Simulation summary

When anatase TiO₂(001) with 10.9 HF per nm² adsorbed on the clean surface (1.28 nm² cell) is calculated with r2SCAN+rVV10 (remark: a rebuilt layer, which a real surface needn't reach; the starting surface has a lower form), the avg. Bader partial charge, added F on 1 Ti is -0.67 e and the average F-Ti distance for added F with 1 bonded Ti neighbors is 1.816 Å.